Compound, Case, Method, Remark, dTS(H–O) of the bond formed in the reaction [angstrom], dTS(S–Si) of the bond formed in the reaction [angstrom], dTS(S–H) of the bond cleaved in the reaction [angstrom], dTS(O–Si) of the bond cleaved in the reaction [angstrom], Lower bound on the saddle-point imaginary frequency [cm-1]
amorphous SiO2 with 4.1 OH per nm², "reaction HexSH → C6H13S* + H* (by S-H scission, opening one of the surface's Si-O bonds; HexSH = hexanethiol), 1.45 nm² cell", r2SCAN+rVV10, one patch of a glass that a learned potential made; the saddle covers only part of the step; the slab has a lower form, 1.20, 2.31, 1.64, 1.85, 953